According to DFT-HSE06, the (11-20) surface of KNaI2 (R-3m) (9.4 Å film) has a calculated band gap of 4.42 eV.
According to GLLB-SC, the BeZnSe₂(112̄0) surface (P3m1) (3.9 Å thin film) has a calculated band gap of 5.53 eV.
At the DFT (LDA) level, Cd₂Zn₂S₃Se (Pmm2) shows a lattice constant a of 3.912 Å, a lattice constant b of 3.936 Å and a lattice constant c of 11.29 Å.
According to DFT-r2SCAN, the AlTaCSi(112̄0) surface (R3m) (6.1 Å thin film) has a surface energy of 1.88 J/m².
At the TPSS level, Ti₂V₂Si₃Ge (Fmm2) (remark: doubtful: it includes the strain energy of another functional's geometry) shows an energy of mixing from TiVGe2 and TiVSi2 in the Pmm2 structure of 8.892 meV/atom.
At the DFT-PBEsol level, an Al substitutional on Si (site 1 of 2) in Ge₃SiC (R3m) (1 out of 8) shows a lattice constant a of 3.666 Å, a lattice constant c of 46.20 Å, a mean distance from the doped site to its 4 nearest neighbours of 2.395 Å and a change in volume per atom of 0.076 %.
Experiment gives Rb3Bi (P63/mmc) a = 6.42, c = 11.46 Å (Na3As type). Experiment gives Rb3Bi (cubic) a density of 4.27 g/cm³ (X-ray density). At the DFT-PBE level, Rb3Bi (P63/mmc) shows a lattice constant a of 6.537 Å, a lattice constant c of 11.59 Å, a density of 3.605 g/cm³, a mean distance to the nearest neighbour of 3.801 Å and a shortest distance between two atoms of 3.774 Å.
At the DFT-PBEsol level, the L10 CoNi(110) surface (P4/mmm) (10.3 Å thin film) (remark: doubtful) shows a spin polarisation near the Fermi level of -81.79 %.
At the DFT-PBEsol level, a neutral Zn vacancy (site 4 of 6) in Zn2SSe (P3m1) (48-atom cell) shows a mean outward shift of the defect site's first shell of neighbours of -0.079 Å and a largest shift of a host atom of 0.256 Å.
According to optB88-vdW, the (11-20) surface of NiCu (P-6m2) (7.4 Å film) (remark: doubtful: it includes the strain energy of another functional's geometry) has a surface energy of 2.48 J/m².
At the PET-OMat-S (machine-learned potential) level, the (11-20) surface of CdNiSe2 (R3m) (4.1 Å film) shows a surface energy of 0.27 J/m².
At the revPBE level, an Ag substitutional on Cd (site 3 of 6) in Cd₆S₅Se (P3m1) (16.7% Ag doping) shows a calculated widest gap near the Fermi level of 0.455 eV and a calculated gap between filled and empty levels of 0.000 eV.
At the DFT-PBE level, Co₂Ni₃Cu₂ (R3m) shows a formation energy of 0.03 eV per atom.
According to r²SCAN+rVV10, H₄FeMnO₄ (P2/m) (remark: not the ground state) has a largest spin moment on one atom of 4.275 μB.
According to DFT (LDA), a B substitutional on Si in GeSiO₄ (Cmmm) (1 out of 4) (remark: doubtful: it includes the strain energy of another functional's geometry) has a substitution energy of 5.24 eV.
According to DFT-PBE, the (010) surface of NbW (Cmmm) (6.8 Å film) has a surface energy of 2.76 J/m².